Computed values

| formula | space group | system | theory | remark | formation energy per atom [eV atom⁻¹] | measured |
|---|---|---|---|---|---|---|
| Co₂Pt₃NiCuAu | P1̄ | - | DFT (PBEsol) | - | 0.0 | - |
| GeP | R3m | - | r2SCAN+D3(BJ) | - | 0.0 | GeP (C2/m): formation enthalpy -21 kJ/mol (298.15 K) |
| Cr₂CoB₂ | P4/mbm | - | hybrid DFT (HSE06) | doubtful: it includes the strain energy of another functional's geometry | -0.2 | - |
| AgAlSTe | Cc | - | WC | - | -0.5 | - |
| In₃Al₃Se₂Te₄ | Cm | - | OFR2 | doubtful: it includes the strain energy of another functional's geometry | -0.5 | - |
| ordered Ba₀.₅Sr₀.₅Ga₃Al₀.₂₅In₀.₇₅ | I4mm | - | DFT (PBEsol) | - | -0.4 | - |
| Ti₂Se | C2/m | - | DFT-LDA | doubtful: it includes the strain energy of another functional's geometry | -0.8 | - |
| Sr₂AgPdNi₄Au₄ | C2 | - | MACE-MPA-0 (machine-learned potential) | - | -0.2 | - |
| CoPtB₂ | C2/m | - | DFT (r2SCAN) | - | 0.0 | - |
| ZrTeHI | R3m | sheet, 1L | r2SCAN-L | doubtful: it includes the strain energy of another functional's geometry | -1.0 | - |
| ordered CuTe₀.₁₂₅Se₀.₃₇₅S₀.₅ | P1 | - | hybrid DFT (HSE06) | doubtful: it includes the strain energy of another functional's geometry | -0.1 | - |
| MgIn₂CuAl₃Ge₂ | Amm2 | - | DFT (r2SCAN) | - | 0.0 | - |
| TaNb₂Mo₃ | Cmmm | - | DFT (PBEsol) | - | -0.1 | - |
| CaAg₂GaS₄ | I4̄2m | - | MACE-MPA-0 (machine-learned potential) | - | -0.8 | - |
| Hf₅Zr₂N₂ | C2/m | - | r2SCAN+SOC | doubtful: it includes the strain energy of another functional's geometry | -0.8 | - |
| Zr₂TiS₄Se₂ | Cm | - | rVV10 | - | -1.5 | - |
| YScCu₂Ga₂ | P3̄m1 | - | PET-MAD-S 1.6 (machine-learned potential) | - | -0.6 | - |
| ordered Rb₂AlIn₀.₅Ga₁.₅ | Cm | - | DFT (r2SCAN) | - | -0.2 | - |
| Cu3SbTeSe3 | Cm | - | DFT (PBEsol) | - | -0.1 | - |
| Ge₂PtS₂Te₂ | C2/m | - | DFT (r2SCAN) | doubtful: it includes the strain energy of another functional's geometry | -0.3 | - |
| BaSn3 | I4/mmm | - | r2SCAN+SOC | doubtful: it includes the strain energy of another functional's geometry | -0.5 | BaSn3 (P63/mmc): formation enthalpy -194.6 kJ/mol |
| Ca6CuPdGa6Sn4 | P-62m | - | PET-MAD-S 1.6 (machine-learned potential) | - | -0.6 | - |
| ordered HgSe₀.₂Te₀.₈ | Cm | - | vdW-DF3-opt2 | doubtful: it includes the strain energy of another functional's geometry | -0.1 | - |
| PtNi₂Cu₃ | Cm | - | BEEF-vdW | doubtful: it includes the strain energy of another functional's geometry | 0.0 | - |